Simulation summary

Co2AuS4 (I41/amd), Mn substituting for Au, 1 in 4 / r2SCAN / energy of substitution: -2.04 eV
Ni<sub>4</sub>TiZr<sub>2</sub>Sb<sub>4</sub> (I-42m), phosphorus on the antimony site (P<sub>Sb</sub>) (site 1 of 2), 1 in 12 / PBEsol / energy of substitution: 0.01 eV
ordered W<sub>0.5</sub>Mo<sub>0.5</sub>Al<sub>5</sub> (P312), cadmium on the aluminum site (Cd<sub>Al</sub>) (site 1 of 5), 1 in 30 / HSE06 (remark: doubtful: it includes the strain energy of another functional's geometry) / energy of substitution: 1.45 eV
RhCaN (P4/mmm), carbon on the nitrogen site (C<sub>N</sub>), 1 in 8 / HSE06 / energy of substitution: 1.53 eV
Y<sub>4</sub>Sb<sub>3</sub>Bi (Pm-3m), selenium on the bismuth site (Se<sub>Bi</sub>), 1 in 4 / MACE-MPA-0 (machine-learned potential) / energy of substitution: -2.01 eV
SnSi<sub>6</sub>CGe<sub>6</sub> (Cm), bismuth on the germanium site (Bi<sub>Ge</sub>) (site 6 of 6), 1 in 18 / PBEsol / energy of substitution: 1.09 eV
ZrSnS3Se (Pmn21), Ga substituting for Sn, 1 in 4 / r2SCAN (remark: doubtful: it includes the strain energy of another functional's geometry) / energy of substitution: 0.63 eV
La2Si2O7 (P1), P substituting for O (site 1 of 14), 1 in 28 / PBEsol / energy of substitution: 6.58 eV
Ni<sub>2</sub>HfB<sub>2</sub> (I4/mmm), zirconium on the hafnium site (Zr<sub>Hf</sub>), 1 in 5 / PET-OMAD-S (machine-learned potential) / energy of substitution: 0.02 eV
Ru<sub>3</sub>Ti<sub>2</sub>Sb<sub>2</sub> (R3m), arsenic on the antimony site (As<sub>Sb</sub>) (11-fold site), 1 in 14 / PBEsol / energy of substitution: 0.15 eV
ZnPtSr (Pnma), gallium on the platinum site (Ga<sub>Pt</sub>), 1 in 8 / PET-MAD-S 1.6 (machine-learned potential) / energy of substitution: 1.43 eV
AlTa<sub>3</sub>C<sub>2</sub> (P6<sub>3</sub>/mmc), magnesium on the aluminum site (Mg<sub>Al</sub>), 1 in 8 / r2SCAN+SOC (remark: doubtful: it includes the strain energy of another functional's geometry) / energy of substitution: 0.91 eV
chalcopyrite CdSiAs<sub>2</sub>, bismuth on the cadmium site (Bi<sub>Cd</sub>), 1 in 8 / PBEsol / energy of substitution: 1.88 eV
stannite CdCu<sub>2</sub>GeSe<sub>4</sub>, rhodium on the germanium site (Rh<sub>Ge</sub>), 1 in 4 / N12 / energy of substitution: 1.45 eV
GaPd<sub>4</sub>La (Cmmm), indium on the gallium site (In<sub>Ga</sub>), 1 in 6 / HSE06 / energy of substitution: 0.50 eV
NaInP (C2/m), Si substituting for P, 1 in 12 / r2SCAN (remark: doubtful) / energy of substitution: 1.70 eV
ordered HfGe<sub>1.5</sub>Si<sub>0.5</sub>N<sub>4</sub> (Cm), indium on the germanium site (In<sub>Ge</sub>) (3-fold site), 1 in 6 / SevenNet-0+D3(BJ) (machine-learned potential) / energy of substitution: 0.82 eV
ordered AlAs<sub>0.5</sub>Sb<sub>0.5</sub> (Cm), bismuth on the antimony site (Bi<sub>Sb</sub>) (site 1 of 3), 1 in 8 / TM (remark: doubtful: it includes the strain energy of another functional's geometry) / energy of substitution: 0.52 eV
CoAsS (P2<sub>1</sub>3), selenium on the arsenic site (Se<sub>As</sub>), 1 in 8 / PET-MAD-S 1.6+D3(BJ) (machine-learned potential) / energy of substitution: 0.30 eV
CrScMgS<sub>4</sub> (Imma), hafnium on the scandium site (Hf<sub>Sc</sub>), 1 in 4 / r2SCAN+rVV10 / energy of substitution: 1.17 eV
zircon-type VGdO<sub>4</sub>, calcium on the gadolinium site (Ca<sub>Gd</sub>), 1 in 6 / r2SCAN / energy of substitution: 4.38 eV
Ti<sub>2</sub>Ge (P4/nmm), zirconium on the titanium site (Zr<sub>Ti</sub>) (5-fold site), 1 in 16 / HSE06 / energy of substitution: -0.40 eV
Sc<sub>2</sub>Te<sub>3</sub> (P-1), antimony on the tellurium site (Sb<sub>Te</sub>) (4-fold site), 1 in 18 / PBEsol / energy of substitution: 1.52 eV
CuAu-ordered CuInS2 (P-4m2), Ag substituting for In, 1 in 8 / HSE06 (remark: doubtful: it includes the strain energy of another functional's geometry) / energy of substitution: 2.90 eV